- HfRh3B (space group No. 221): DFT-r2SCAN magnetic moment 0.00 μB per atom
- OsCu48Sn15 (space group No. 42): DFT-r2SCAN magnetic moment 0.00 μB per atom
- Ag8Cd4SnSi3Te8Se8 (space group No. 5): r2SCAN+rVV10 magnetic moment 0.00 μB per atom
- Be16Ge15CAs32 (space group No. 81): r2SCANh magnetic moment 0.00 μB per atom
- Sr2ZnN2 (space group No. 139): r2SCAN+rVV10 magnetic moment 0.00 μB per atom
- Ba7CdAs16S32 (space group P1): HSEsol magnetic moment 0.00 μB per atom
- Ag16Mg8Ge7O28(CO4) (space group No. 82): DFT-r2SCAN magnetic moment 0.00 μB per atom
- TbCoSi (space group No. 129): DFT-r2SCAN (remark: 4f moments left out) magnetic moment 0.00 μB per atom